r2SCAN predicts that Na2Ca2SbBi [P4mm, tetragonal] has a density of 3.543 g/cm³, a mean distance to the nearest neighbour of 3.119 Å, a lattice constant a of 5.215 Å, a lattice constant c of 7.874 Å and a mean distance from the Na site to its first shell of neighbours of 3.110 Å.
r2SCAN+rVV10 gives TaNbMn2 [P4/mmm] (on the lattice of HfNbMn2) (remark: doubtful) a mean Fermi velocity of 5.034 10⁵ m/s.
r2SCAN predicts that Hf3CO2 [Immm, orthorhombic] has a formation energy of -2.02 eV/atom.
r2SCAN+rVV10 gives Hf6CuAg5 [Cmm2, orthorhombic] a density of states within about 0.4 eV of the Fermi level of 0.481 states/eV per atom.
r2SCAN predicts that In7P2As3Sb2 [R3m] (-2.25% uniaxial strain along [1-100]) (remark: without LO-TO splitting) has a highest zone-center phonon of 316 cm-1.
PBEsol predicts that KH2SI [Pmma, orthorhombic] has a formation energy of -0.75 eV/atom.
HSE06 predicts that Ca2Rh3As [R-3m, rhombohedral] (+1% biaxial (0001) strain at constant perpendicular cell length) has a lowest optical phonon at the zone centre (negative if imaginary) of 95.10 cm⁻¹.
PET-OMAD-S (machine-learned potential) gives CdZnHg2SeTe3 [Cm, monoclinic] a volume of 31.2 Å³/atom.